Crystal & System & Functional & Remark & Reactive adsorption energy E_ads vs. gas-phase adsorbate (more negative = stronger binding) [eV] \\
\hline
MeCHO adsorbed on amorphous SiO2 with 4.1 F per nm² & coverage 0.69 per nm², reacted: its O on 1 Si, 1 of its C on 1 O, inserted into a surface bond, and in the surface 1 Si-O bond opened & ωB97M-V//r²SCAN+rVV10 & not checked against measurements; one small patch, and a learned potential made the glass; the surface is metastable, as it has a lower form; other products may be lower & -1.11 \\
Ta(NtBu)(NEt2)3 adsorbed on Si(100)-(2×1), with one OH and one H on each dimer, and every OH on the same side of the row & coverage 0.42 per nm², reacted: TaC16H40N4 (with H from the surface, on O) & ωB97M-V//r²SCAN+rVV10 & not checked against measurements; other products may be lower & -2.19 \\
BCl3 adsorbed on bare α-Al2O3(0001) & coverage 0.73 per nm², reacted: split into BCl2 (on Al and O) and Cl (on Al), 1 B-Cl bond opened & rev-vdW-DF2//r²SCAN+rVV10 & not checked against measurements; other products may be lower & -2.77 \\
fluorinated m-HfO2(-111) (18.3 F/nm²) with adsorbed CF & coverage 0.76 per nm², reacted: CF2 (with F from the surface, on Hf) & HSE06-D3//r²SCAN+rVV10 & not checked against measurements; the surface is metastable, as it has a lower form; other products may be lower & -1.28 \\